We ran derived from VASP (r2SCAN) and from the RPA on formation and cohesion (on r2SCAN's orbitals) on intermetallic CaHg8 (I4/mmm, tetragonal) and found that its abs(ΔE_f(RPA) − ΔE_f(DFT)) is 0.018 eV/atom.
We ran derived from our DFT code (r2SCAN) and from the RPA on formation and cohesion (on r2SCAN's orbitals) on V5SiB2 (I4/mcm, tetragonal) and found that its abs(ΔE_f(RPA) − ΔE_f(DFT)) is 0.067 eV/atom.
When intermetallic Li4PdAl3 (P-4m2, tetragonal) is calculated with derived from VASP (r2SCAN) and from the RPA on formation and cohesion (on r2SCAN's orbitals), the abs(ΔE_f(RPA) − ΔE_f(DFT)) is 0.004 eV/atom.
When NaCl-type scandium monoselenide is calculated with derived from ABINIT (r2SCAN) and from the RPA on formation and cohesion (on r2SCAN's orbitals), the abs(ΔE_f(RPA) − ΔE_f(DFT)) is 0.055 eV/atom.
We ran derived from VASP (r2SCAN) and from the RPA on formation and cohesion (on r2SCAN's orbitals) on intermetallic LaNiIn4 (Cmcm, orthorhombic) and found that its abs(ΔE_f(RPA) − ΔE_f(DFT)) is 0.044 eV/atom.
We ran derived from our DFT code (r2SCAN) and from the RPA on formation and cohesion (on r2SCAN's orbitals) on epsilon-Ti2N (P42/mnm) and found that its abs(ΔE_f(RPA) − ΔE_f(DFT)) is 0.148 eV/atom.
We ran derived from VASP (r2SCAN) and from the RPA on formation and cohesion (on r2SCAN's orbitals) on intermetallic AgZnAl (P21/m, monoclinic) and found that its abs(ΔE_f(RPA) − ΔE_f(DFT)) is 0.018 eV/atom.
When intermetallic CaMg2Pd (Cmcm, orthorhombic) is calculated with derived from our DFT code (r2SCAN) and from the RPA on formation and cohesion (on r2SCAN's orbitals), the abs(ΔE_f(RPA) − ΔE_f(DFT)) is 0.016 eV/atom.
When zirconium vanadium silicide (ZrVSi) (P4/nmm, tetragonal) is calculated with derived from our DFT code (r2SCAN) and from the RPA on formation and cohesion (on r2SCAN's orbitals), the abs(ΔE_f(RPA) − ΔE_f(DFT)) is 0.04 eV/atom.
When rocksalt yttrium nitride is calculated with derived from our DFT code (r2SCAN) and from the RPA on formation and cohesion (on r2SCAN's orbitals), the abs(ΔE_f(RPA) − ΔE_f(DFT)) is 0.039 eV/atom.
We ran derived from our DFT code (r2SCAN) and from the RPA on formation and cohesion (on r2SCAN's orbitals) on strontium tantalum oxide (Sr3Ta2O7) (I4/mmm, tetragonal) and found that its abs(ΔE_f(RPA) − ΔE_f(DFT)) is 0.027 eV/atom.
When magnesium oxide (MgO) (Fm-3m, cubic) is calculated with derived from VASP (r2SCAN) and from the RPA on formation and cohesion (on r2SCAN's orbitals), the abs(ΔE_f(RPA) − ΔE_f(DFT)) is 0.069 eV/atom.